Computed values

Compound	Symmetry	Case	Functional	Remark	Result
amorphous HfO2 between TaN(001) electrodes with 4.8 more O per nm²	-	O atom (bonded to 1 Ta at 2.10 Å and 3 Hf at 2.12 to 2.34 Å; 2.6 Å from the defect's centre; 2.0 Å into the amorphous HfO2 from the electrode's outer plane) at an O vacancy (2.0 Å into the amorphous HfO2 from the electrode's outer plane) in a stack	PBEsol ΔSCF on r²SCAN geometries	atoms' shifts narrowly missed their lab check; one small model of the interface; the stack has a lower, rebuilt form; includes a wider rearrangement of the stack; atoms move off their sites	O 1s core-level shift relative to the same atom in the defect-free structure 0.01 eV; ΔEB^initial(O 1s) vs. the same atom without the defect 0.08 eV; O 1s ΔBE, final-state part (with defect minus without, same atom) -0.07 eV
non-crystalline In–Ga–Zn oxide with [In]:[Ga]:[Zn] = 3:1:1	-	O atom (neighbours Ga at 1.88 Å (which has 5 O), Ga at 2.00 Å (5 O), In at 2.17 Å (6 O)), defect-free, quenched sample 5	HSE06 ΔSCF on r²SCAN geometries	not checked against measurements; a learned potential made the glass	ΔBE(O 1s) relative to the O mean in the defect-free film -0.04 eV
amorphous In-Zn mixed oxide with a molar In-to-Zn ratio of 1:5	-	O atom (of a hydroxyl; neighbours Zn at 1.94 Å (which has 4 O), Zn at 1.97 Å (4 O), Zn at 2.40 Å (4 O); H at 1.014 Å; 1.01 Å from the defect) at interstitial H (charge +1; as a hydroxyl; nearest metals Zn at 2.3 Å, Zn at 2.4 Å, Zn at 2.5 Å, Zn at 2.6 Å and Zn at 3.1 Å)	r²SCAN ΔSCF	a learned potential made the glass; without the cell's charged background, about 0.2 eV higher per unit of positive charge	ΔBE(O 1s) relative to the O mean in the defect-free film 1.19 eV
bare TiN(111), ending in Ti	-	O atom (bonded to 3 Ti of the surface; one of 4 alike) of reacted RuO4 (split into Ru (on Ti) and 4 × O (on Ti)), coverage 1.08 per nm²	PBEsol ΔSCF on r²SCAN+rVV10 geometries	not checked against measurements; other products may be lower	ΔBE(O 1s) vs. O bonded to Ru in RuO4(g) (adsorbate-free surface work function Φ added) -4.45 eV
amorphous In-Ga mixed oxide with a molar In-to-Ga ratio of 1:2	-	O atom (neighbours Ga at 1.79 Å (which has 4 O), Ga at 1.87 Å (4 O), Ga at 2.08 Å (5 O)), defect-free, quenched sample 4	r²SCAN ΔSCF	not checked against measurements; a learned potential made the glass	ΔBE(O 1s) relative to the O mean in the defect-free film -0.37 eV
SiO2 on the polar faces of GaN	-	O atom (bonded to 1 Si at 1.59 Å and 1 Ga at 1.80 Å with an angle of 126°; 4.1 Å from the defect's centre; 0.9 Å into the amorphous SiO2 from the interface at the Ga face (0001) of GaN) at an N vacancy with added O (charge 0; spin moment 1 μB; 1.4 Å into the GaN from the interface at the Ga face (0001) of GaN) in a stack	HSE06 ΔSCF	atoms' shifts narrowly missed their lab check; one small model of the interface; the mean of any spin-split line	O 1s core-level shift relative to the same atom in the defect-free structure -0.91 eV
non-crystalline In–Ga–Zn oxide with [In]:[Ga]:[Zn] = 1:1:4	-	O atom (of a hydroxyl; neighbours Zn at 1.97 Å (which has 5 O), Zn at 2.07 Å (5 O), Zn at 2.09 Å (5 O); H at 0.970 Å; 0.97 Å from the defect) at interstitial H (charge +1; as a hydroxyl; nearest metals Zn at 2.4 Å, Zn at 2.4 Å, Zn at 2.5 Å, Zn at 2.7 Å and In at 2.7 Å)	LAK ΔSCF on r²SCAN geometries	a learned potential made the glass; without the cell's charged background, about 0.2 eV higher per unit of positive charge	ΔBE(O 1s) relative to the O mean in the defect-free film 1.17 eV
gaseous hydroxytrimethylsilane (SiMe3(OH))	-	O atom (bonded to H and Si), isolated molecule	CCSD(T) with a fixed core hole on r²SCAN+rVV10 geometries	-	O 1s XPS peak shift in binding energy, referenced to O with 2 bonded H neighbours in H2O vapour -1.63 eV
zinc-blende GaP	F-43m	N on P's site next to O on P's site, charge +1, atom: O with 3 Ga at 2.01 Å, part of the defect	r²SCAN ΔSCF	such values missed their lab check; one k-point can split like atoms by about 0.3 eV	O 1s XPS chemical shift vs. O on the P site (q = +1) -0.04 eV; initial-state contribution to the O 1s core-level shift relative to substitutional O on the P site in charge state +1 -0.10 eV; final-state screening term in ΔEB(O 1s) relative to O_P(q = +1) 0.06 eV
bare Cu(111)	-	O atom (bonded to P, and to Cu of the surface) of intact adsorbed POCl3, coverage 1.14 per nm²	r²SCAN ΔSCF on r²SCAN+rVV10 geometries	not checked against measurements; at best metastable, as a reacted form is lower	ΔBE(O 1s) vs. O bonded to P in POCl3(g) (adsorbate-free surface work function Φ added) -1.07 eV; O 1s BE shift, initial-state part (adsorbate-free surface WF added, reference: O bonded to P in gas-phase POCl3) 1.55 eV; O 1s BE shift due to final-state effects, referenced to O bound to P in POCl3 vapor (WF of the adsorbate-free surface added to the BE) -2.62 eV
In2O3 in the amorphous state	-	O atom (neighbours In at 2.14 Å (which has 6 O), In at 2.16 Å (6 O), In at 2.16 Å (6 O), In at 2.20 Å (6 O)), defect-free, quenched sample 5	HSE06 ΔSCF on r²SCAN geometries	not checked against measurements; a learned potential made the glass	ΔBE(O 1s) relative to the O mean in the defect-free film 0.43 eV
amorphous In-Ga oxide (In:Ga = 2:1)	-	O atom (neighbours In at 2.04 Å (which has 5 O), In at 2.09 Å (6 O), In at 2.13 Å (5 O); 2.42 Å from the defect) at interstitial H (charge -1; as H on metal; nearest metals In at 1.8 Å, In at 2.0 Å, In at 3.0 Å, In at 3.4 Å and Ga at 3.5 Å)	LAK ΔSCF on r²SCAN geometries	not checked against measurements; a learned potential made the glass; usually not the lowest form at this charge; includes a lasting rearrangement of the glass; without the cell's charged background, about 0.2 eV higher per unit of positive charge	ΔBE(O 1s) relative to the O mean in the defect-free film -0.50 eV
amorphous Ga-Zn mixed oxide with a molar Ga-to-Zn ratio of 1:2	-	O atom (neighbours Zn at 1.94 Å (which has 3 O), Ga at 1.95 Å (4 O), Zn at 2.02 Å (4 O), Zn at 2.14 Å (5 O); 3.47 Å from the defect) at an O vacancy (charge +2; the missing O was bonded to 1 Ga and 3 Zn; nearest metals Zn at 2.3 Å, Zn at 2.4 Å, Zn at 2.7 Å, Ga at 3.0 Å and Ga at 3.5 Å)	LAK ΔSCF on r²SCAN geometries	not checked against measurements; a learned potential made the glass; without the cell's charged background, about 0.2 eV higher per unit of positive charge	ΔBE(O 1s) relative to the O mean in the defect-free film 0.39 eV
monoclinic HfO2	P21/c	In on Hf's site next to a vacancy of O, charge -3, on the O site with 3 Hf at 2.04 to 2.14 Å, atom: O with 2 Hf at 2.02 to 2.08 Å and 1 In at 2.14 Å, 2.1 Å from the defect	HSE06 ΔSCF on r²SCAN geometries	such values missed their lab check	O 1s binding energy shift with respect to the corresponding site in the pristine bulk -1.02 eV; ΔEB(O 1s) relative to the perfect-crystal O site average -1.28 eV
non-crystalline In–Ga–Zn oxide with [In]:[Ga]:[Zn] = 4:2:3	-	O atom (of those within 4 Å) whose 1s level changes most at interstitial H (charge -1)	LAK ΔSCF on r²SCAN geometries	not checked against measurements; a learned potential made the glass; without the cell's charged background, about 0.2 eV higher per unit of positive charge; some sites include a lasting rearrangement of the glass; most sites probably have a lower form	O 1s XPS binding-energy shift from the element's mean in the defect-free film (24-site average) -0.35 eV; O 1s core-level shift (CLS) from the mean O 1s BE of the defect-free film, minimum across 24 sites -1.15 eV; highest O 1s core-level shift among 24 sites, relative to the mean O 1s binding energy of the defect-free film 0.61 eV
non-crystalline In–Ga–Zn oxide with [In]:[Ga]:[Zn] = 2:3:1	-	O atom (of a hydroxyl; neighbours Ga at 1.91 Å (which has 4 O), In at 2.25 Å (5 O), Zn at 2.45 Å (5 O); H at 0.982 Å; 0.98 Å from the defect) at interstitial H (charge +1; as a hydroxyl; nearest metals Ga at 2.5 Å, In at 2.7 Å, In at 2.9 Å, Zn at 3.1 Å and Ga at 3.1 Å)	LAK ΔSCF on r²SCAN geometries	a learned potential made the glass; without the cell's charged background, about 0.2 eV higher per unit of positive charge	ΔBE(O 1s) relative to the O mean in the defect-free film 1.08 eV